First-principles data

## orthorhombic Zr5FePt2 (space group Pbam), (100) surface, t_film = 3.6 Å
LDA results
density of states within about 0.2 eV of the Fermi energy: 0.969 states/eV per atom

## PdPt2Sb2 (space group R-3m)
SG4 results
density of states within about 0.2 eV of the Fermi energy: 0.370 states/eV per atom

## rhombohedral SrPtAl2 (space group R-3m)
MGGAC results
density of states within about 0.2 eV of the Fermi energy: 0.711 states/eV per atom
Fermi velocity averaged over the Fermi surface: 4.122 10⁵ m/s

## Y2ScRh3, (010) film, about 14 Å thick ({110} on the underlying cubic axes), with Pt for the outermost Rh
HISS+SOC results
remark: doubtful
density of states within about 0.2 eV of the Fermi energy: 0.354 states/eV per atom

## tetragonal Ag4Al3 (space group I4/mmm), (101) surface, t_film = 8.5 Å
r²SCAN results
density of states within about 0.2 eV of the Fermi energy: 0.331 states/eV per atom

## orthorhombic Ag3GaAl2 (space group Pmmn), (010) surface, t_film = 17.5 Å
HSE06 results
remark: doubtful
density of states within about 0.2 eV of the Fermi energy: 0.185 states/eV per atom

## body-centered tetragonal Ga
OFR2 results
density of states within about 0.2 eV of the Fermi energy: 0.351 states/eV per atom
Fermi velocity averaged over the Fermi surface: 17.36 10⁵ m/s

## L21 SmCu2In
HSEsol results
remark: not the ground state; doubtful
density of states within about 0.2 eV of the Fermi energy: 1.696 states/eV per atom
spin polarisation of the electronic states near the Fermi level: -83.48 %

## monoclinic Au9Sn (space group C2/m), (100) surface, t_film = 9.3 Å
LDA results
remark: doubtful
density of states within about 0.2 eV of the Fermi energy: 0.268 states/eV per atom

## NaCl-type SnAs
r²SCAN+rVV10 results
density of states within about 0.2 eV of the Fermi energy: 0.311 states/eV per atom
Fermi velocity averaged over the Fermi surface: 15.04 10⁵ m/s

## tetragonal Zr2MoAu (space group P4/mmm), (110) surface, t_film = 9.6 Å
PBEsol results
density of states within about 0.2 eV of the Fermi energy: 0.937 states/eV per atom

## hexagonal Mg3RuRh2Sn3 (space group P-62m), (10-10) surface, t_film = 19.5 Å
r²SCAN results
density of states within about 0.2 eV of the Fermi energy: 0.478 states/eV per atom